Simulation summary

| Compound | Case | Functional | Remark | Core-level Si 2p binding-energy shift (relative to the same atom without the defect) [eV] |
|---|---|---|---|---|
| SiO2 on Si(001) | Si atom (bonded to 2 O at 1.62 to 1.63 Å and 2 Si at 2.40 to 2.43 Å; 1.4 Å from the defect's centre; 0.1 Å into the amorphous SiO2 from the interface) at an O vacancy (charge 0; 1.4 Å into the amorphous SiO2 from the interface) in a stack | HSE06 ΔSCF | atoms' shifts narrowly missed their lab check; one small model of the interface; the frozen core made Si's shifts 12% too large in test molecules | -0.41 |